According to r2SCAN+rVV10, hydridodimethylaluminium adsorbed on a full inhibitor layer of aniline (bound by aniline → C6H6N* + ½ H2; 4.5 per nm²), less one molecule per cell, on clean TiN(100) (1.78 nm² cell) has a closest approach of the molecule's C to any surface Ti atom of 2.67 Å, a closest approach of the molecule's H to any surface Ti atom of 1.87 Å, a nearest-neighbour distance from the molecule's Al to inhibitor N of 2.00 Å, a Δz of the precursor's Al from the undisturbed layer's top heavy atom, positive above it of -3.0 Å and a net QTAIM (Bader) charge of the adsorbed species of 0.12 e.
At the ωB97M-V//r2SCAN+rVV10 level, the reaction C3H9Si* + HNMe2 → C5H15NSi + H* (HNMe2 = dimethylamine) at a full inhibitor layer of (dimethylamino)trimethylsilane (bound by SiMe3(NMe2) + H* → SiC3H9* + C2H7N; 0.7 per nm²) on methylated amorphous SiO2 (a model of SiOCH), with 2.8 Si-CH3 and 1.4 OH per nm² (1.45 nm² cell) (remark: r2SCAN+rVV10 missed its lab check on layers' densities and losses; one patch of a glass that a learned potential made; the slab may have a lower form) shows a ΔE_rxn (separated reactants → adsorbed products) of 0.28 eV, a ΔE_rxn (separated reactants → separated products) of 1.03 eV and an energy of desorption of the volatile product of 0.76 eV.
According to transition-state theory on HSE06-D3(BJ)//r2SCAN+rVV10, H2 adsorbed on β-Si3N4(0001) with 6.0 OH and 6.0 NH per nm², carrying the product of O-H* + Ru(PhEt)(Et-chd) → O-Ru(PhEt)(Et-chd·H)* (1.50 nm² cell, gas at 10 Pa) (remark: not checked against measurements; the slab has a lower form) has a log10 of the fractional coverage of physisorbed or chemisorbed intact molecules in equilibrium with the gas at 250 °C, not counting reactions of -7.4.
At the RPBE//r2SCAN+rVV10 level, H2 adsorbed on a full inhibitor layer of isopropanol (bound by iPrOH → C3H7O* + ½ H2; 3.8 per nm²) on Ru(0001) (clean surface) (1.57 nm² cell) (remark: r2SCAN+rVV10 missed its lab check on layers' densities and losses; the adsorbed molecule has a nearly broken bond) shows an adsorption energy for molecular (undissociated) adsorption, negative if favourable of 0.06 eV.
According to rev-vdW-DF2//r2SCAN+rVV10, the reaction O-H* + GaMe3 → O-GaMe2* + CH4 (GaMe3 = trimethylgallium) at a full inhibitor layer of butanethiol (bound by BuSH + OH* → C4H9S* + H2O; 3.3 per nm²) on amorphous HfO₂ film surface with an areal OH density of 6.7/nm² (1.19 nm² cell) (remark: not checked against measurements; one patch of a glass that a learned potential made) has a ΔE‡ relative to the separated reactants of 0.35 eV, a surface reaction barrier starting from the adsorbed state of 1.18 eV, a transition-state destabilization by the inhibitor (positive if raised), inhibited minus uninhibited surface at their respective best sites of 0.78 eV, a ΔE_rxn (separated reactants → adsorbed products) of -0.86 eV and a ΔE_rxn (separated reactants → separated products) of -0.66 eV.
At the rev-vdW-DF2//r2SCAN+rVV10 level, the reaction MoO2Cl2 → MoO2Cl2* (between the inhibitors) at a full inhibitor layer of hexanethiol (bound by HexSH → C6H13S* + ½ H2; 5.9 per nm²), less one molecule per cell, on Mo(110) (clean surface) (1.54 nm² cell) (remark: not checked against measurements; the adsorbed precursor is ionized, so this holds only at about one per cell; the inhibitors move aside, over an unknown barrier; the reference layer relaxed to a lower form; the top may be a constrained point on the way into the layer) shows a surface reaction barrier starting from the adsorbed state of 0.71 eV.
At the transition-state theory on r2SCAN+rVV10 level, the reaction MoF6 → MoF5* + F* at a full inhibitor layer of butylphosphonic acid (bound by BuPO3H2 → PC4H10O3* + ½ H2; 5.4 per nm²) on W(110) (clean surface) (1.48 nm² cell, gas at 10 Pa) (remark: not checked against measurements; each molecule is taken to wait as the bound ion; from a constrained structure, not a true saddle; the adsorbed precursor is ionized, so this holds only at about one per cell; the inhibitors move aside, over an unknown barrier; the top may be a constrained point on the way into the layer; with estimated vibrations) shows a log₁₀ of the Arrhenius prefactor for the surface reaction starting from the adsorbed state, in s⁻¹, at 400 °C of 12.0 and a log10 of the first-order rate constant for reaction of the adsorbed species, in s⁻¹, at 400 °C of 0.7.
According to RPBE//r2SCAN+rVV10, the reaction EtOH → OEt* + H* (by O-H scission, with the H going to the surface's N; EtOH = ethanol) on bare c-TaN(100) (distorted) (1.54 nm² cell) (remark: r2SCAN+rVV10 missed its lab check on barriers; a structure isn't fully relaxed; its electronic state is in doubt; the ideal slab's distortion is peculiar to this cell) has a surface reaction barrier starting from the adsorbed state of 0.30 eV and a ΔE‡ relative to the separated reactants of 0.00 eV.
According to optB88-vdW//r2SCAN+rVV10, the reaction [C6H6N]* + HfCp(OMe)3 → OMe* + [C6H6N]Hf(C5H5)(OMe)2 (HfCp(OMe)3 = (cyclopentadienyl)trimethoxohafnium) at a full inhibitor layer of aniline (bound by aniline → C6H6N* + ½ H2; 5.4 per nm²) on Cu(111) (clean surface) (1.48 nm² cell) (remark: not checked against measurements; a surface atom is drawn up, over an unknown barrier) has a ΔE_rxn (separated reactants → separated products) of 1.69 eV.
According to HSE06-D3(BJ)//r2SCAN+rVV10, the reaction O-H* + MoO2Cl2 → O-MoO2Cl* + HCl at a full inhibitor layer of pyridine (bound by pyridine → C5H4N* + H*; 2.0 per nm²) on amorphous MoO₃ with 4.1 OH/nm² (model of the native oxide on Mo) (1.46 nm² cell) (remark: not checked against measurements; a structure isn't fully relaxed; from a constrained structure, not a true saddle; its electronic state is in doubt; one patch of a glass that a learned potential made) has a surface reaction barrier starting from the adsorbed state of 0.70 eV.
At the transition-state theory on r2SCAN+rVV10 level, bis(ethylcyclopentadienyl)ruthenium adsorbed on a full inhibitor layer of pyridine (bound by pyridine → pyridine*; 1.9 per nm²) on OH-terminated disordered RuO₂ layer on Ru(0001) at 3.8 OH/nm², modelling native ruthenium oxide (1.57 nm² cell, gas at 10 Pa) (remark: not checked against measurements; one patch of a glass that a learned potential made; the reference layer relaxed to a lower form; with estimated vibrations) shows a log10 of the fractional coverage of physisorbed or chemisorbed intact molecules in equilibrium with the gas at 250 °C, not counting reactions of -4.0.
At the transition-state theory on HSE06-D3(BJ)//r2SCAN+rVV10 level, the reaction O-H* + HfCp(NMe2)3 → O-Hf(NMe2)3* + CpH (HfCp(NMe2)3 = (cyclopentadienyl)tris(dimethylamido)hafnium) on Si(100)-2×1 fully covered by H–Si–Si–OH dimers with the same orientation along the row (1.18 nm² cell, gas at 10 Pa) (remark: r2SCAN+rVV10 missed its lab check on sticking probabilities; a higher saddle may lie on the way; a lower path may exist; with estimated vibrations) shows a log10(net TOF / s⁻¹) at 150 °C, without competing reactions of -4.1, a log10(net TOF / s⁻¹) at 250 °C, without competing reactions of -3.9, a log10(net TOF / s⁻¹) at 350 °C, without competing reactions of -3.8 and a log10(net TOF / s⁻¹) at 450 °C, without competing reactions of -3.6.
At the optB88-vdW//r2SCAN+rVV10 level, the reaction Si2H6 → SiH2(SiH3)* + H* (with one of the surface's OH pulled off it and onto the Si, so that the unit has no bond to the surface) on amorphous Al₂O₃ film surface with an areal OH density of 7.2/nm² (1.11 nm² cell) (remark: not checked against measurements; a product has no bond to the surface, and might desorb; one patch of a glass that a learned potential made; the slab has a lower form) shows a ΔE_rxn (separated reactants → adsorbed products) of -0.34 eV.
At the transition-state theory on optB88-vdW//r2SCAN+rVV10 level, the reaction C6H9* + H2 → hexyne + H* at a full inhibitor layer of 3-hexyne (bound by hexyne → C6H9* + ½ H2; 3.0 per nm²) on Pt(111) (clean surface) (1.67 nm² cell, gas at 10 Pa) (remark: r2SCAN+rVV10 missed its lab check on layers' densities and losses) shows an Arrhenius activation energy of the reaction from the adsorbed state at 250 °C of 0.85 eV, a log10 of the first-order rate constant for reaction of the adsorbed species, in s⁻¹, at 250 °C of 2.2, a log10 k_r (reverse reaction, k_r in s⁻¹) at 250 °C of -0.6, a −k_B d ln k_des/d(1/T) of the gaseous product at 250 °C of 1.93 eV, a log10 k_des (k_des in s⁻¹) for the gaseous product at 250 °C of 1.9 and a log10 of the reaction probability per impingement at T = 250 °C of -9.9.